## H2* dissociation to 2 H* on acac/Ru(0001) at 1.9 acac/nm², 1.59 nm² cell, acac: acetylacetonate
harmonic transition-state theory on optB88-vdW//rev-vdW-DF2 results
remark: the same calculation in rev-vdW-DF2 missed its lab check on clean surfaces' barriers
log10 of the reverse rate constant in s⁻¹ at 300 °C, per site at unit coverages: 7.3
log10 of the reactive sticking coefficient at 300 °C, neglecting site blocking by the layer: 0.0

## La–Ge co-doped polar o-phase ZrO2 (Pca2_1) with La on 12.5% and Ge on 6.25% of cation sites, compensated by vacancies on 3.12% of O sites, zero stress, one Zr26La4Ge2O62 special quasirandom structure (SQS)
r2SCAN meta-GGA results
remark: not checked against measurements; the polar phase is strongly distorted; a more distorted form of the stress-free polar phase is lower
lattice parameter a: 5.349 Å
unit-cell dimension along the b axis: 5.154 Å
c-axis lattice parameter: 5.174 Å

## one Ta atom on free-standing monolayer 1H-WS2 with a vacancy of one W and three of its S neighbours (cut from the upper face)
HSE06+rVV10 on r2SCAN+rVV10 geometries results
remark: the same calculation in r2SCAN+rVV10 missed its lab check
−ΔE_ads at the most stable site, relative to the free atom: 10.34 eV
energy at the top of the pass-through barrier, relative to the atom far from the sheet: -9.35 eV
energy at the most stable site relative to an adatom on the pristine sheet: -8.17 eV
energy of the penetration transition state referenced to the adatom on the pristine sheet: -7.19 eV

## tungsten carbide (WC) [P-6m2, hexagonal], free-standing (11-20) slab, 1.17 nm thick,, 8-layer slab at 300 K, current in the [0001] direction
r2SCAN meta-GGA results
remark: not checked against measurements; magnetic here, unlike the bulk, perhaps spuriously; functionals differ widely on its moments
ballistic electrical conductance per unit width with a rigid -0.2 eV shift of the Fermi level: 6.31 G₀/nm
ballistic electrical conductance per unit width with a rigid -0.1 eV shift of the Fermi level: 6.26 G₀/nm
ballistic electrical conductance per unit width with a rigid +0.1 eV shift of the Fermi level: 7.80 G₀/nm
ballistic electrical conductance per unit width with a rigid +0.2 eV shift of the Fermi level: 8.50 G₀/nm

## (100)-oriented β-ZrF4 surface, ligand transfer F* + BCl3 → Cl* + BFCl2, which hands Cl to a top Zr atom (originally bonded to 6 F; already with 2 Cl in place of as many F), lateral cell area of 1.54 nm²
ωB97M-V//r2SCAN+rVV10 results
remark: not checked against measurements
pre-reaction adsorption energy, negative for a bound state: -0.55 eV
ΔE from separated reactants to adsorbed products, prior to desorption: 0.30 eV

## freestanding 2H-WS2 (monolayer, 4% biaxial tensile strain) with one S interstitial inside the sheet
HSE06 hybrid DFT results
remark: the carrier is lower when delocalised; the same atoms are lower as another defect; one charge is never the lowest in HSE06 (negative U); such values missed their lab check
(−/0) CTL above the VBM: 1.87 eV
(−/0) CTL below the CBM: -0.49 eV
(0/-1) charge transition level relative to the vacuum level: -4.02 eV

## transition state of the gas-phase ligand exchange Pt(CH3)2(cod) + BH3 → PtH(CH3)(cod) + BH2CH3, singlet path; cod: 1,5-cyclooctadiene
ωB97X-D3(BJ) results
length of the Pt-C bond being cleaved: 2.13 Å
Mayer bond order (MBO) of the Pt–C bond being broken: 0.77
length of the B-H bond being cleaved: 1.22 Å
Mayer bond order (MBO) of the B–H bond being broken: 0.90
length of the forming Pt–H bond: 2.31 Å
Pt–H Mayer bond order (forming bond): 0.03

## gaseous Zn(NH2)2⁺, doublet, cation of: diamidozinc
ωB97X-D3(BJ) results
distance from the zinc centre to a ligand nitrogen atom: 1.799 Å
∠N–Zn–N: 180 deg

## amorphous Al2O3 with 7.2×10¹⁴ OH/cm², inhibitor layer of CF3COOH (bound by CF3COOH + OH* → C2O2F3* + H2O), lateral cell area: 1.11 nm²
rev-vdW-DF2//r2SCAN+rVV10 results
remark: r2SCAN+rVV10 missed its lab check on layers' densities and losses; one patch of a glass that a learned potential made; the slab has a lower form
areal density at saturation (limit: no sites left, or further molecules bound more than 0.9 eV less strongly than the first): 3.6 molecules per nm²

## loss of CO from SiH2(CO) to give SiH2 in the gas phase
CCSD(T)//ωB97X-D3(BJ) results
remark: not checked against measurements
bond dissociation energy (BDE) at 0 K: 0.92 eV

## isolated Ir adatom at the A-type step (square microfacet) of Co(0001)
transition-state theory on RPBE results
remark: the same calculation in r2SCAN+rVV10 missed its lab check on barriers
jump rate per path parallel to the step at its foot, 25 °C: 790 s⁻¹
jump rate per path parallel to the step at its foot, 100 °C: 65000 s⁻¹
jump rate per path parallel to the step at its foot, 250 °C: 9.9e+06 s⁻¹
jump rate per path parallel to the step at its foot, 400 °C: 1.6e+08 s⁻¹

## bare Si(001)-(2×1) surface, biaxial strain −3.0%, reaction GeH4(g) → GeH3* + H* (dissociative adsorption) at the two atoms of one dimer (bare Si and bare Si), 2.22 nm² slab cell
rev-vdW-DF2//r2SCAN+rVV10 results
remark: not checked against measurements
adsorption energy prior to reaction, negative for binding: -0.41 eV
E(product) − E(separated reactants): -2.12 eV

## an isolated pair of neutral Be and Sr atoms, lowest electronic state found, the interaction energy over the bare nuclei's repulsion
scalar-relativistic r2SCAN results
remark: not checked against measurements
interatomic screening function at 0.1 Å separation: 0.480
interatomic screening function at 0.125 Å separation: 0.414
interatomic screening function at 0.15 Å separation: 0.359
interatomic screening function at 0.2 Å separation: 0.277
interatomic screening function at 0.25 Å separation: 0.222
interatomic screening function at 0.3 Å separation: 0.185

## the gas-phase dissociative electron attachment e⁻ + Hf(GeH3)Cl3 → Hf(GeH3)Cl2⁻ + Cl
ωB97M-V//ωB97X-D3(BJ) results
remark: not checked against measurements; a ground state's spin is unsure; spin-contaminated
thermodynamic threshold energy at 0 K: 4.00 eV

## Al2O3 on Si(001), model's 4 Al atoms bonded to six O in the amorphous Al2O3 in a stack
PBEsol on HSE06 geometries results
remark: atoms' shifts narrowly missed their lab check; one small model of the interface; the frozen core made Al's shifts 12% off in test molecules
mean initial-state Al 2p BE shift vs. the mean line inside the a-Al2O3: -0.06 eV
lowest initial-state contribution to the aluminum 2p chemical shift from the mean peak position inside the amorphous Al2O3: -0.42 eV
upper end of the range of initial-state Al 2p binding-energy shifts from the average line inside the a-Al2O3: 0.31 eV

## amorphous SiO2 with a surface OH concentration of 4.1 × 10¹⁴ cm⁻², etch step (*O)Si(OH)3 + H3PO4(g) → *OH + Si(OH)3(OPO(OH)2)(g) (H3PO4 breaking the last Si-O back bond; once the site has reacted with 2 H2O), reacting Si initially has O nearest neighbors at 1.61, 1.61, 1.63 and 1.65 Å and loses its bond to the one at 1.63 Å, 1.45 nm² cell
r2SCAN+rVV10 results
remark: one patch of a glass that a learned potential made; one site of one small amorphous model; the surface is metastable, as it has a lower form; charges from the smooth valence density
Bader charge on the reacting Si in the TS: 3.22 e
Bader charge on the reacting H in the TS: 0.68 e